Calculated properties

With transition-state theory on optB88-vdW//r2SCAN+rVV10, we obtain for the reaction HfCp(NMe2)3 → C11H22HfN3* + H* (by C-H scission; HfCp(NMe2)3 = (cyclopentadienyl)tris(dimethylamido)hafnium) at a full inhibitor layer of butylamine (bound by BuNH2 → C4H10N* + ½ H2; 2.5 per nm²) on bare Ru(0001) (1.57 nm² cell, gas at 10 Pa) (remark: not checked against measurements; assumes that the H is carried off; the inhibitors move aside, over an unknown barrier; with estimated vibrations) a log₁₀ of the net reaction rate per surface site (s⁻¹) at 150 °C, side reactions ignored of -9.5, a log₁₀ of the net reaction rate per surface site (s⁻¹) at 250 °C, side reactions ignored of -9.0 and a log₁₀ of the net reaction rate per surface site (s⁻¹) at 350 °C, side reactions ignored of -8.7.
Calculations on the reaction O-H* + Ru(dmpd)2 → O-Ru(dmpd)* + Hdmpd (Ru(dmpd)2 = bis(2,4-dimethylpentadienyl)ruthenium) at a full inhibitor layer of acetic acid (bound by AcOH + OH* → C2H3O2* + H2O; 3.4 per nm²) on amorphous SiO2 with 4.1 OH per nm² (1.45 nm² cell, gas at 10 Pa) with transition-state theory on rev-vdW-DF2//r2SCAN+rVV10 (remark: not checked against measurements; from a constrained structure, not a true saddle; one patch of a glass that a learned potential made; the slab has a lower form; with estimated vibrations) yield a log₁₀ of the net reaction rate per surface site (s⁻¹) at 150 °C, side reactions ignored of -12.6, a log₁₀ of the net reaction rate per surface site (s⁻¹) at 250 °C, side reactions ignored of -10.5 and a log₁₀ of the net reaction rate per surface site (s⁻¹) at 350 °C, side reactions ignored of -9.1.